DFT results

## Ru$_3$PtAl$_4$ (Pmmm)
r2SCAN results
cell volume per atom: 13.4 A^3/atom